ThTa2O7 (space group P-1), neutral Th vacancy, 40-atom cell, from the pure elements; HSE (remark: doubtful: it includes the strain energy of another functional's geometry); formation enthalpy 18.38 eV
L10 FeNi (space group P4/mmm), (110) surface, 10.5 Å film; DFT-LDA; electronic DOS in a window of about ±0.2 eV centered on the Fermi energy 0.945 states/eV per atom; maximum spin magnetic moment on a single atom 2.871 μ_B
Be2H4BNO3F2 (space group R3, #146), neutral Be interstitial (Be_i), 52-atom cell, from the pure elements; r²SCAN+D3(BJ) (remark: doubtful: the cells may differ in a second way, such as a distortion that only some of them made, so their differences needn't come from the stated change); formation enthalpy -0.75 eV
Nb5Mo4Al (space group P4/mmm, #123), neutral Nb-on-Mo antisite (Nb_Mo) (8-fold site), 40-atom cell, from the pure elements; SevenNet-l3i5 (machine-learned potential); formation enthalpy 0.30 eV